DFT results

compound; system; functional; remark; infrared intensity I⊥ (per cell, field perpendicular to the surface plane) [km/mol]
α-cristobalite SiO2(101) surface with 4.9 single silanol groups per nm²; band of the O-H stretch of OH bonded to Hf and Si (one mode per cell) at the reacting site before the step Hf-O-H* + SiMe3(NMe2) → Hf-O-SiMe3* + HNMe2 (earlier: HfCl4 binds at O-H and loses Cl as HCl, then H2O replaces the grafted group's Cl with OH, releasing HCl (three times)), 1.6 nm² cell; rev-vdW-DF2; not checked against measurements; 13
Si(001)-(2×1):H surface (termination intact outside the sites involved); "band of the antisymmetric deformation of SiH3 bonded to Ge (mixed with the antisymmetric deformation of SiH3 bonded to Si; 2 modes per cell) at the reacting site after the step Si2H6(g) → SiH3* + SiH3* (at the two atoms of one dimer (bare Si and bare Ge)), 2.4 nm² cell"; rev-vdW-DF2; "not checked against measurements; the product may have lower forms"; 0.8